DFT results

rev-vdW-DF2//r²SCAN+rVV10 run on amorphous HfO₂ with 6.7 OH per 100 Å² of surface, reaction O-[C3H9Si]* + Y(MeCp)3 → O-Y(MeCp)2* + [C3H9Si]MeCp (Y(MeCp)3 = tris(methylcyclopentadienyl)yttrium) at a full inhibitor layer of (dimethylamino)trimethylsilane (bound by SiMe3(NMe2) + H* → SiC3H9* + C2H7N; 2.5 per nm²), less one molecule per cell,, 1.19 nm² surface unit cell (remark: not checked against measurements; one patch of a glass that a learned potential made) finished: reaction energy (from the separated reactants to the adsorbed products) = 0.35 eV, reaction energy (from the separated reactants to the separated products) = 0.96 eV
r²SCAN+rVV10 run on bare TiN(100), reaction [C2H6N]* + Mo(cht)(CO)3 → [C2H6N]Mo(cht)(CO)2* + CO (Mo(cht)(CO)3 = tricarbonyl(cycloheptatriene)molybdenum) at a full inhibitor layer of bis(dimethylamino)dimethylsilane (bound by SiMe2(NMe2)2 → SiC4H12N* + C2H6N*; 1.1 per nm²), less one molecule per cell,, 1.78 nm² cell (remark: not checked against measurements; other bonds change too) finished: reaction energy (from the separated reactants to the adsorbed products) = -0.43 eV, reaction energy (from the separated reactants to the separated products) = 0.56 eV
r²SCAN+rVV10 run on amorphous SiO₂ with 4.1 OH per 100 Å² of surface, reaction [C2H3O2]* + Mo(MeCp)(CO)2(NO) → [C2H3O2]Mo(MeCp)(CO)(NO)* + CO (Mo(MeCp)(CO)2(NO) = dicarbonyl(methylcyclopentadienyl)(nitrosyl)molybdenum) at a full inhibitor layer of acetic acid (bound by AcOH + OH* → C2H3O2* + H2O; 3.4 per nm²), less one molecule per cell,, 1.45 nm² surface unit cell (remark: not checked against measurements; one patch of a glass that a learned potential made; the slab has a lower form) finished: reaction energy (from the separated reactants to the adsorbed products) = 0.84 eV